Computed values

formula  space group  theory  remark  ΔH_mix relative to Zn₇Se₆Te (Imm2) and Zn₇S₆Te (Imm2) [meV per atom]
monoclinic Zn₇SeS₅Te  #8  optB88-vdW  doubtful: it includes the strain energy of another functional's geometry  2.162